Simulation summary

Co$_2$NiGaN in P4/mmm by r2SCAN meta-GGA -> μ_Co 0.99 μ_B, μ_Ni 0.06 μ_B, μ_N 0.11 μ_B
LiBa2AgO4 in P4/mmm by r2SCAN meta-GGA -> electron effective mass in the ab plane 0.79 mₑ, c-axis electron effective mass 11 mₑ
C$_{16}$H$_{14}$F$_3$N$_5$O in P2$_1$ by r²SCAN+rVV10 -> per-atom electron population of the occupied C(2p) states 2.7, centre of gravity of the occupied C 2p states with respect to the top of the valence band -4.98 eV, per-atom electron population of the occupied H(1s) states 0.7, centre of gravity of the occupied H 1s states with respect to the top of the valence band -5.60 eV, per-atom electron population of the occupied O(2p) states 4.8, centre of gravity of the occupied O 2p states with respect to the top of the valence band -3.33 eV
CaHfPd$_6$ in P4/mmm by r2SCAN meta-GGA -> first-neighbor distance r(Hf–Pd) 2.78 Å, Pd–Pd nearest-neighbor distance 2.78 Å, first-neighbor distance r(Ca–Pd) 2.85 Å
RbCaAs in P4/nmm by r²SCAN+rVV10 -> density-of-states mass of conduction electrons 0.26 mₑ, electron effective density of states (Nc) at 300 K 3.4e+18 cm⁻³, energy separation between the two lowest conduction bands 0.73 eV, effective hole mass 3.1 mₑ, hole density-of-states effective mass 7.4 mₑ, hole effective density of states (Nv) at 300 K 5e+20 cm⁻³
GdPtSi in I4$_1$md by r2SCAN meta-GGA -> average volume per atom 20.4 Å3/atom
beta-SnS in Cmcm by r²SCAN+rVV10 -> in-plane electron effective mass 0.73 mₑ, density-of-states mass of conduction electrons 0.36 mₑ, electron effective density of states (Nc) at 300 K 5.5e+18 cm⁻³, energy separation between the two lowest conduction bands 2.73 eV, effective hole mass 0.13 mₑ, in-plane hole effective mass m*$_h$,∥ 0.091 mₑ; vs experimental value: SnS (orthorhombic, Pnma): hole mass = 0.95 m_e (density-of-states)
TlBeMnS$_3$ in Cmcm by r²SCAN shifted to the HSE06 gap -> calculated excess of the optical onset over the energy gap 0.56 eV, direct absorption onset at α = 10 μm⁻¹ 2.03 eV, α$_{direct}$ at λ = 589 nm 11 per μm, ideal solar cell efficiency for a 0.5 μm thick absorber with direct absorption only 14.7 %